## Pt2Si (space group I4/mmm), in shear on (011) along [11-1], other stresses relaxed
RPBE results
remark: not checked against measurements; the crystal gives way abruptly
engineering shear strain γ$_m$ corresponding to the stress maximum: 5.2 %

## CdTe (space group F-43m), (111)[-1-12] shear loading, all other σ$_{ij}$ = 0
r2SCAN results
remark: not checked against measurements; in r2SCAN an instability sets in before the peak
engineering shear strain γ$_m$ corresponding to the stress maximum: 38.5 %

## AlN (space group F-43m), (111)[1-10] shear loading, all other σ$_{ij}$ = 0
RPBE results
remark: not checked against measurements
engineering shear strain γ$_m$ corresponding to the stress maximum: 31.5 %

## TiSi$_2$ (space group Cmcm), C49, axes ordered a < c < b, (010)[100] shear, other stress components relaxed
RPBE results
remark: not checked against measurements; in r2SCAN an instability sets in before the peak
engineering shear strain γ$_m$ corresponding to the stress maximum: 21 %

## GaSb (space group F-43m), in shear on (001) along [100], other stresses relaxed
r2SCAN results
remark: not checked against measurements
engineering shear strain γ$_m$ corresponding to the stress maximum: 24.5 %

## VAl3 (space group I4/mmm), D022 structure, in shear on (001) along [110], other stresses relaxed
RPBE results
remark: not checked against measurements; in r2SCAN an instability sets in before the peak
engineering shear strain γ$_m$ corresponding to the stress maximum: 24.5 %

## GeTe (space group R3m), polar rhombohedral phase, (0001)[-12-10] shear, remaining stresses relaxed
PBEsol results
remark: not checked against measurements; the functionals may not fail in the same way; the crystal gives way abruptly
engineering shear strain γ$_m$ corresponding to the stress maximum: 1.92 %

## IrO2 (space group P42/mnm), rutile-type structure, in shear on (001) along [010], other stresses relaxed
PBEsol results
remark: not checked against measurements
engineering shear strain γ$_m$ corresponding to the stress maximum: 35 %

## SnO2 (space group P42/mnm), rutile-type structure, in shear on (010) along [001], other stresses relaxed
PBEsol results
remark: not checked against measurements; another distortion may set in much earlier
engineering shear strain γ$_m$ corresponding to the stress maximum: 42 %

## BeTe (space group F-43m), (111)[1-10] shear loading, all other σ$_{ij}$ = 0
PBEsol results
remark: not checked against measurements
engineering shear strain γ$_m$ corresponding to the stress maximum: 38.5 %

## InN (space group P6$_3$mc), wurtzite, (0001)[2-1-10] shear, all other stress components relaxed
r2SCAN results
remark: not checked against measurements
engineering shear strain γ$_m$ corresponding to the stress maximum: 28 %